Simulation summary

SevenNet-l3i5 (machine-learned potential) gives NiGaAs in #129 a formation energy of -0.2 eV/atom.
RPA@r²SCAN gives PbGe3 in P-4m2 a formation energy of 0.2 eV/atom.
SevenNet-0 (machine-learned potential) gives YScGa2O4Se2 in #107 a formation energy of -2.2 eV/atom.
PET-MAD-S 1.6 (machine-learned potential) predicts that AgAuCuNbTe4 in #16 has a formation energy of -0.3 eV/atom.
r²SCAN+rVV10+SOC predicts that CsSn2F5 in #139 has a formation energy of -2.6 eV/atom.
r²SCAN+D3(BJ) gives Al2C in #194 a formation energy of -0.1 eV/atom.
MS-PBEl gives SrAgAuAl3 in #194 a formation energy of -0.5 eV/atom.
HSE06 hybrid DFT predicts that Ca3In2Al in #65 has a formation energy of -0.4 eV/atom.
r2SCAN meta-GGA gives ZnGa2SeSTe2 in P1 a formation energy of -0.6 eV/atom.
HSE06 hybrid DFT gives Hf4GaP in I422 (remark: doubtful: it includes the strain energy of another functional's geometry) a formation energy of -0.8 eV/atom.
DFT-LDA predicts that ordered Sr0.25Ba0.75S in #123 (remark: doubtful: it includes the strain energy of another functional's geometry) has a formation energy of -2.2 eV/atom.
r2SCAN meta-GGA predicts that LuZr3 in #123 has a formation energy of 0.1 eV/atom.
optPBE-vdW predicts that Hf2AuC in #160 has a formation energy of -0.8 eV/atom.
HSE06 hybrid DFT predicts that CsAuCaTe2 in Cmme has a formation energy of -1.1 eV/atom.
DFT-LDA predicts that HfPtNiCu in #216 (remark: doubtful: it includes the strain energy of another functional's geometry) has a formation energy of -0.5 eV/atom.
PET-MAD-S 1.6+D3(BJ) (machine-learned potential) predicts that CdBiSbF8 in #8 has a formation energy of -2.5 eV/atom.
GGA-PBEsol predicts that KLaAg2I6 in R3 has a formation energy of -1.1 eV/atom.
MS2 predicts that LaYSeTe in R3m has a formation energy of -1.8 eV/atom.
r2SCAN meta-GGA gives KB2NbO6 in #148 a formation energy of -2.7 eV/atom.
r2SCAN meta-GGA predicts that ordered Zr0.75Ti0.25VGe in #107 has a formation energy of -0.7 eV/atom.
GGA-PBEsol predicts that PbCd2STe2 in #156 has a formation energy of -0.4 eV/atom.
SG4 predicts that MgBeSn2P2As2 in #1 has a formation energy of -0.2 eV/atom.
r2SCAN meta-GGA gives ZnInAlSeS3 in #1 a formation energy of -1.0 eV/atom.
revTPSS predicts that CsZnInBr6 in #149 (remark: doubtful: it includes the strain energy of another functional's geometry) has a formation energy of -1.2 eV/atom.